Calculated properties

We ran hybrid DFT (HSE06) on H interstitial near the amorphous HfO₂/amorphous InGaZn₄O₇ interface (amorphous HfO₂ layer, 1.8 Å away from interface 1, bonded to 1 oxygen when the charge is +1, and to 1 gallium and 1 zinc when it is -1) (remark: one site in one model; shallow levels aren't counted) and found that its most stable charge state over the full EF range of the a-InGaZn₄O₇ bandgap is 1 e. When the reaction [C6H6N]* + Ru(C6H6)(chd) → [C6H6N]Ru(C6H6)* + chd (Ru(C6H6)(chd) = (benzene)(1,3-cyclohexadiene)ruthenium) at a full inhibitor layer of aniline (bound by aniline → C6H6N* + ½ H2; 4.5 per nm²) on bare TiN(100) surface (cell footprint 1.78 nm²) is calculated with optB88-vdW//r2SCAN+rVV10 (remark: not checked against measurements; from a constrained structure, not a true saddle), the transition-state energy relative to the separated reactants is 4.81 eV and the energy barrier with respect to the adsorbed state is 5.51 eV. We ran transition-state theory on rev-vdW-DF2//r2SCAN+rVV10 on the etch step (*Ge)(*GeH)2GeF + HF(g) + NH3(g) → (*Ge)(*GeH)GeF2 + *GeH2 + NH3(g) (HF breaking the Ge-Ge chain bond, with NH3 as the proton's relay) on Ge(110):H (1 H per top Ge) (computational cell spanning 1.36 nm² in the surface plane) (remark: r2SCAN+rVV10 missed its lab check on barriers) and found that its log₁₀ of the surface reaction rate constant k (s⁻¹) from the adsorbed state at 25 °C is -20.9, its log₁₀ of the surface reaction rate constant k (s⁻¹) from the adsorbed state at 250 °C is -6.7 and its log₁₀ of the surface reaction rate constant k (s⁻¹) from the adsorbed state at 600 °C is 0.9. When an O atom (bonded to H and C; donating an H bond to O) of intact adsorbed acetic acid on a-InGaZnO₄ with OH coverage of 6.9 nm⁻² (at a coverage of 0.86/nm²) is calculated with r2SCAN on r2SCAN+rVV10 geometries (remark: one small patch, and a learned potential made the glass; the surface is metastable, as it has a lower form), the Bader charge on O in the ground state is -1.25 e, the Bader charge on core-ionised O, counting the hole's positive charge is -0.72 e and the adsorbate's uptake of Bader electrons in response to core ionisation (overstates the charge transfer) is 0.20. When the reaction [C2H3O2]* + Hf(NEtMe)4 → NEtMe* + [C2H3O2]Hf(NEtMe)3 (Hf(NEtMe)4 = tetrakis(ethylmethylamido)hafnium) at a full inhibitor layer of acetic acid (bound by AcOH + NH2* → C2H3O2* + NH3; 4.3 per nm²), less one molecule per cell, on amorphous Si3N4 with 4.3 NH2 and 4.3 NH per nm² (1.16 nm² cell, gas at 10 Pa) is calculated with transition-state theory on ωB97M-V//r2SCAN+rVV10 (remark: not checked against measurements; crowded by its periodic images; from a constrained structure, not a true saddle; its edge-sharing tetrahedra may be unusually reactive; one patch of a glass that a learned potential made; the slab has a lower form; with estimated vibrations), the log10 of the net rate per site in s⁻¹ at 150 °C, ignoring competing reactions is -14.2, the log10 of the net rate per site in s⁻¹ at 250 °C, ignoring competing reactions is -12.5 and the log10 of the net rate per site in s⁻¹ at 350 °C, ignoring competing reactions is -11.4. We ran LAK ΔSCF on r2SCAN geometries on an O atom (neighbours Zn at 1.94 Å (which has 4 O), In at 2.04 Å (5 O), In at 2.11 Å (6 O); 2.64 Å from the defect) at interstitial H (charge -1; as H on metal; nearest metals Ga at 1.6 Å, Ga at 2.9 Å, Ga at 3.1 Å, In at 3.2 Å and In at 3.2 Å) in a-InGaZnO (In:Ga:Zn = 1:4:1) (remark: not checked against measurements; a learned potential made the glass; usually not the lowest form at this charge; includes a lasting rearrangement of the glass; without the cell's charged background, about 0.2 eV higher per unit of positive charge) and found that its oxygen 1s core-level binding energy minus its mean value in the film without defects is -0.81 eV. We ran LC-ωPBE-D3(BJ)/SMD//B3LYP-D4 on the aqueous cleavage of the Si-H bond of SiH(GeH3)F-H (a cluster model of SiGe) by water (3 further explicit waters, in pure water, associative path) (remark: this method missed its lab check; the change with temperature is unreliable) and found that its log10 of the Eyring rate constant per bond (s⁻¹) in pure water at 80 °C is 0.6 and its log10 of the Eyring rate constant per bond (s⁻¹) in pure water at 160 °C is 1.5. We ran harmonic transition-state theory on optB88-vdW//rev-vdW-DF2 on CH₃N(C)CH₃(ads) → N(CH₃)₂(ads) + C(ads) on mixed-terminated (Al/Rh) RhAl(110) (remark: the same calculation in rev-vdW-DF2 missed its lab check on barriers) and found that its log10 of the rate constant of the forward reaction in s⁻¹ at 200 °C is -4.8, its log10 of the rate constant of the forward reaction in s⁻¹ at 300 °C is -1.7, its log10 of the rate constant of the forward reaction in s⁻¹ at 400 °C is 0.5 and its log10 of the site-normalized backward rate constant in s⁻¹ at unit coverages, 300 °C is 10.2. We ran harmonic transition-state theory on r2SCAN+rVV10//rev-vdW-DF2 on the reaction SiI3* → SiI2* + I* on Ru/Si-terminated CsCl-type RuSi(110) (remark: the same calculation in rev-vdW-DF2 missed its lab check on barriers) and found that its log10 of the rate constant of the forward reaction in s⁻¹ at 200 °C is 9.4, its log10 of the rate constant of the forward reaction in s⁻¹ at 300 °C is 10.0, its log10 of the rate constant of the forward reaction in s⁻¹ at 400 °C is 10.4 and its log10 of the site-normalized backward rate constant in s⁻¹ at unit coverages, 300 °C is 10.7. When F on C's site next to a vacancy of C in 4H-SiC [P63mc] (4H polytype, charge -1, on the C site with 4 Si at 1.89 Å, atom: C with 4 Si at 1.85 to 2.20 Å, 2.8 Å from the defect) is calculated with DFT (r2SCAN), the ground-state Bader charge of C is -2.56 e and the Bader charge difference Δq of C (defective minus pristine crystal) is 0.17 e. We ran r2SCAN ΔSCF on r2SCAN+rVV10 geometries on a C atom (bonded to 3 H and Si; one of 3 alike) of intact adsorbed SiMe3Cl on distorted, bare (100) slab of cubic TaN (at a coverage of 0.65/nm²) (remark: not checked against measurements; the thin slab distorts; the surface is metastable, as it has a lower form; the slab is probably too thin, so it may be 0.4 eV off; at best metastable, as a reacted form is lower; a charge-transfer final state, so the main line may lie higher) and found that its chemical shift of the carbon 1s binding energy relative to C with 3 H and one Si as neighbours in chlorotrimethylsilane vapour, with the surface's pre-adsorption work function added is -0.56 eV and its final-state (screening) part of the C 1s shift (relative to C bonded to 3 H and Si in gaseous SiMe3Cl, after adding the adsorbate-free surface's work function) is -1.49 eV. When CH3CH2CH adsorbed on Ir(211) is calculated with optB88-vdW//rev-vdW-DF2 (remark: the same calculation in rev-vdW-DF2 missed its lab check), the E_f (vs. CH₄(g), H₂(g)) is 1.05 eV.